Computed values

Q: What does r2SCAN meta-GGA give for Li2 Si1 Te5 Zn2 in No. 5?
A: The mean electron effective mass is 1.25 electron masses.

Q: What does r2SCAN meta-GGA give for potassium copper oxide (KCuO) in No. 63?
A: The mean electron effective mass is 1.39 electron masses.

Task: estimate the r2SCAN meta-GGA result for vacancy-ordered double perovskite Cs2SnI6.
Answer: mean electron effective mass 0.29 electron masses

Task: estimate the r²SCAN+rVV10 result for K1 Lu1 Po3 Zn1 in No. 63.
Answer: mean electron effective mass 0.24 electron masses

Task: estimate the r2SCAN meta-GGA result for As1 Cs2 P2 in No. 69.
Answer: mean electron effective mass 1.15 electron masses

Task: estimate the DFT (PBE) result for Ag1 P1 S4 Zn1 in No. 82.
Answer: mean electron effective mass 0.35 electron masses

Task: estimate the r2SCAN meta-GGA result for NaBa3SbO6 in R-3c.
Answer: mean electron effective mass 0.46 electron masses

Q: What does r2SCAN meta-GGA give for lithium beryllium arsenide (LiBeAs) in No. 129?
A: The mean electron effective mass is 0.33 electron masses.

Q: What does r2SCAN meta-GGA give for O3 Po1 Sr1 in No. 62?
A: The mean electron effective mass is 0.30 electron masses.

Experiment gives BaO (phase not stated) an electron mass of 0.59 m_e (600 K, Hall mobility).
Q: What does r2SCAN meta-GGA give for barium oxide (BaO) in No. 194?
A: The mean electron effective mass is 0.43 electron masses.

In the lab, As2 Se3 (phase not stated) shows an electron mass of 0.36 m_e.
Task: estimate the r2SCAN meta-GGA result for As2 Se3 in No. 166.
Answer: mean electron effective mass 0.16 electron masses

Task: estimate the r²SCAN+rVV10 result for intermetallic RbAu in No. 63.
Answer: mean electron effective mass 0.21 electron masses

Task: estimate the r2SCAN meta-GGA result for SrGa2O4 in R-3m.
Answer: mean electron effective mass 0.40 electron masses

Q: What does r²SCAN+rVV10 give for In2SCl3 in R-3m?
A: The mean electron effective mass is 0.44 electron masses.

Task: estimate the r2SCAN meta-GGA result for scheelite HfGeO4.
Answer: mean electron effective mass 0.89 electron masses

Q: What does r2SCAN meta-GGA give for barium mercury tungsten oxide (Ba2HgWO6) in No. 225?
A: The mean electron effective mass is 0.37 electron masses.